amorphous mixed oxide of indium, gallium and zinc in the atomic proportions 3:1:2, O atom (bonded to 4 In; 3.61 Å from the defect) at interstitial H (charge -1; as a hydroxyl; nearest metals In at 2.4 Å, In at 2.5 Å, Ga at 2.6 Å, Zn at 2.7 Å and Zn at 2.8 Å) by r²SCAN (remark: not checked against measurements; a learned potential made the glass; metals trap two of the electrons, and in HSE06 such forms are almost never as stable as charge +1; without the cell's charged background, about 0.2 eV higher per unit of positive charge; with the core hole its sign may differ) => O 1s BE shift (initial state only) vs. mean O BE of the defect-free film 0.26 eV, initial-state contribution to the O 1s binding energy shift, referenced to the same atom with no defect present 0.00 eV
amorphous oxide of Ga and Zn in the atomic ratio 2:1, O atom (bonded to 2 Ga and 1 Zn; 3.76 Å from the defect) at interstitial H (charge -1; as a hydroxyl; nearest metals Ga at 2.5 Å, Ga at 2.5 Å, Zn at 2.6 Å, Zn at 2.7 Å and Ga at 3.1 Å) by r²SCAN (remark: not checked against measurements; a learned potential made the glass; metals trap two of the electrons, and in HSE06 such forms are almost never as stable as charge +1; includes a lasting rearrangement of the glass; without the cell's charged background, about 0.2 eV higher per unit of positive charge; with the core hole its sign may differ) => O 1s BE shift (initial state only) vs. mean O BE of the defect-free film 0.44 eV, initial-state contribution to the O 1s binding energy shift, referenced to the same atom with no defect present 0.02 eV
amorphous mixed oxide of indium, gallium and zinc in the atomic proportions 4:1:1, O atom (bonded to 2 In and 1 Ga; 3.83 Å from the defect) at an O vacancy (charge +2; the missing O was bonded to 4 In; nearest metals In at 2.2 Å, In at 2.2 Å, In at 2.7 Å, In at 3.4 Å and In at 3.7 Å) by r²SCAN (remark: not checked against measurements; a learned potential made the glass; includes a lasting rearrangement of the glass; without the cell's charged background, about 0.2 eV higher per unit of positive charge; with the core hole its sign may differ) => O 1s BE shift (initial state only) vs. mean O BE of the defect-free film 0.42 eV, initial-state contribution to the O 1s binding energy shift, referenced to the same atom with no defect present 0.01 eV
low-density a-InGaZnO4 (ρ = 5.53 g/cm³), O atom (bonded to 3 In and 1 Ga; 3.68 Å from the defect) at interstitial H (charge -1; as a hydroxyl; nearest metals Ga at 2.4 Å, Zn at 2.5 Å, Zn at 2.5 Å, Zn at 2.9 Å and Ga at 3.1 Å) by r²SCAN (remark: not checked against measurements; a learned potential made the glass; it may ionize in a larger cell; metals trap two of the electrons, and in HSE06 such forms are almost never as stable as charge +1; includes a lasting rearrangement of the glass; without the cell's charged background, about 0.2 eV higher per unit of positive charge; with the core hole its sign may differ) => O 1s BE shift (initial state only) vs. mean O BE of the defect-free film -0.10 eV, initial-state contribution to the O 1s binding energy shift, referenced to the same atom with no defect present -0.35 eV